## P4₂/mnm MgF₂(101)/P6₃/mmc Ru(0001) stack
r2SCAN+rVV10 results
remark: this method missed its lab check
static permittivity of the film's bulk crystal along the normal: 4.72
electronic permittivity of the film's bulk crystal along the normal: 1.98

## I4/mmm MoSi₂(101)/Pnma PtSi(011) stack
r2SCAN+rVV10 results
work of separation: 2.50 J/m²
shortest distance across: 2.23 Å
contact potential: 0.11 eV